Calculated properties

compound	symmetry	system	theory	remark	result
rhombohedral HgHfCl₆	R3̄	-	r²SCAN	-	hole effective mass (harmonic mean over directions) 2.124 mₑ
orthorhombic yttrium monoaluminate	Imma	-	HSE	-	calculated energy band gap 6.1 eV
monoclinic BiSb₃S₄F₄	Pm	-	HSE06+D3(BJ)	-	electron effective mass m* 0.47 mₑ
Cd3ZnSe2Te2	P3m1	-	GGA-PBEsol	-	elastic stiffness constant C33 83.44 GPa; elastic stiffness constant C44 13.73 GPa; VRH Poisson's ratio 0.347; longitudinal sound velocity v_l (polycrystalline) 3.486 km/s; polycrystalline shear wave velocity 1.687 km/s; Debye temperature from elastic constants 182.6 K
tetragonal Ti₈Mo₂NiPt	I4/mmm	-	GGA-PBEsol	-	min. optical phonon freq. at Γ (imag. as negative) 49.10 cm-1
tetragonal MgCdZn₂O₄	I4̄2m	-	PET-MAD-S 1.6+D3(BJ) (machine-learned potential)	-	mean atomic volume 13 Å^3/atom
tetragonal MgTiGa₂	P4/mmm	uniaxial strain ∥ [001]: +1.6%, transverse dimensions constant	GGA-PBEsol	-	min. optical phonon freq. at Γ (imag. as negative) 144.8 cm-1
cubic Ti₆PtPd	Pm3̄	-	r2SCAN+SOC	-	near-Fermi-level density of states (DOS, window half-width ≈ 0.2 eV) 1.213 states/eV per atom
tetragonal Ti₃IrCo₂	P4/mmm	-	GGA-PBEsol	-	formation energy from the elements -0.6 eV/atom
Nb2CSb	P63/mmc	on the lattice of Hf2CSb	GGA-PBEsol	without LO-TO splitting	highest Γ-point phonon frequency 571 cm-1
cubic Zr₆AgGa	Pm3̄	-	BLYP	-	calculated energy band gap 0.0 eV
KAuC2	P42/mmc	+2.4% biaxial strain in the (001) plane, other dimensions held	r²SCAN	-	calculated minimum vertical band gap 2.451 eV